* initially bare monoclinic HfO2(-111), then modified (O replaced by 2 Cl: 5.3 per nm²), recoil ejection of HfCl2 from the surface, kick along the outward normal to the group HfCl2 as a whole with ligands that it shared with its neighbours, which has 4 Hf-O and 2 Cl-Hf bonds to the surface and whose Hf lies 5.73 Å below the highest atom, 1.31 nm² cell at 0 K, one trajectory after a recoil of 19.99 eV, the departing fragment being the kicked atoms with any ligands that hung on them, less any that have broken away: r2SCAN molecular dynamics (remark: may be off, as the trajectory didn't conserve energy well) kinetic energy of the departing fragment along the normal (at 363.38 fs) 1.77 eV, kinetic energy of the departing fragment along the normal (at 404.12 fs) 1.64 eV, kinetic energy of the departing fragment along the normal (at 448.19 fs) 1.68 eV, kinetic energy of the departing fragment along the normal (at 492.64 fs) 1.61 eV